crystal, symmetry, observed, method, formation enthalpy [eV per atom]
CoPuSb, #216, -, DFT-r2SCAN, -0.56
Cs2Po, #225, -, r2SCAN+rVV10, -1.11
AlIn2Pd4Sr, #166, -, DFT-r2SCAN, -0.69
Fe2MnI8, #12, -, r2SCAN+U+rVV10, -0.39
Li2CrV(P2O7)2, P1, -, r2SCAN+U, -2.56
Cu23Lu6, #225, -, DFT-r2SCAN, -0.20
Co9NbSc2, #166, -, DFT-r2SCAN, -0.09
K4CrCl6, P4/mnc, -, r2SCAN+U+rVV10, -1.99
cubic Rb2S, -, formation enthalpy = -361 kJ/mol (298 K), r2SCAN+rVV10, -1.23
InSr2GeTe5, #36, -, r2SCAN+rVV10, -0.98
ErMgAg, P-62m, -, DFT-r2SCAN, -0.28
Na2Mg(PO4)F, Pbcn, -, DFT-r2SCAN, -2.79